Calculated properties

* Zr2S3Te (C2/m), arsenic substituting for sulfur (As_S) (site 2 of 3), 1 out of 18: HSE06+D3(BJ) calculated E_LUMO − E_HOMO 0.000 eV
* rocksalt stannous telluride, iron substituting for tin (Fe_Sn), 1 out of 16: N12 calculated E_LUMO − E_HOMO 0.000 eV